First-principles data

r²SCAN run on KTaWO6 (Cm) finished: magnetic moment = 0.00 Bohr magnetons per atom
r²SCAN run on BiSBr (Pnma) finished: magnetic moment = 0.00 Bohr magnetons per atom
GGA-PBE run on SnAs2S5 (C2, #5) finished: magnetic moment = 0.00 Bohr magnetons per atom
r²SCAN run on ScCoInAl4 (P4/mmm) finished: magnetic moment = 0.00 Bohr magnetons per atom
r²SCAN+rVV10 run on KMoO2(AsO4) (C2/c) finished: magnetic moment = 0.00 Bohr magnetons per atom
r²SCAN run on cubic perovskite AgMgF3 (Pm-3m, #221) finished: magnetic moment = 0.00 Bohr magnetons per atom
r²SCAN run on BaReO3 (Pn-3, #201) finished: magnetic moment = 0.00 Bohr magnetons per atom
r²SCAN+rVV10 run on KNbS3 (Cmcm, #63) finished: magnetic moment = 0.00 Bohr magnetons per atom
GGA-PBE run on WO2 (R3m, #160) finished: magnetic moment = 0.00 Bohr magnetons per atom
r²SCAN+U+rVV10 run on RbMnO2 (Cmcm, #63) finished: magnetic moment = 0.00 Bohr magnetons per atom
r²SCAN run on SnCl2F2 (Cmce, #64) finished: magnetic moment = 0.00 Bohr magnetons per atom
GGA-PBE run on BaGe2P2 (P42mc, #105) finished: magnetic moment = 0.00 Bohr magnetons per atom
r²SCAN+rVV10 run on PbThF6 (P-6m2, #187) finished: magnetic moment = 0.00 Bohr magnetons per atom
r²SCAN run on BaV2ReO8 (P-3m1, #164) finished: magnetic moment = 0.00 Bohr magnetons per atom
r²SCAN run on Rb2PdCr9S16 (P-1, #2) finished: magnetic moment = 0.00 Bohr magnetons per atom
r²SCAN run on RbBiCdF6 (P-6) finished: magnetic moment = 0.00 Bohr magnetons per atom